With dielectric-dependent r²SCAN hybrid on r²SCAN geometries, we obtain for V_Si at the Lomer dislocation core in Si (Fd3̄m) (Burgers vector 1/2⟨110⟩, line along ⟨110⟩, glide plane (001), core structure: 5/7 ring, one defect per 15.4 Å of line) (remark: the same calculation in r2SCAN missed its lab check; the crystal between the cell's cores is strongly sheared) an Eb to the dislocation (q = 0, Eb > 0 attractive) of 2.15 eV. Calculations on the Si vacancy at the C core of the Frank partial of vacancy type in SiC (P6₃mc) (4H polytype, Burgers vector 1/4[0001], line along ⟨11-20⟩, fault plane (0001), lowest core structure found, one defect per 12.3 Å of line) with r2SCAN (remark: this method missed its lab check in Si; a neighbour fills the vacancy at the core or in the bulk) yield an Eb to the dislocation (Eb > 0 attractive), EF − E_VBM = 0.57 eV of 3.08 eV and an Eb to the dislocation (Eb > 0 attractive), EF − E_VBM = 1.74 eV of 3.92 eV.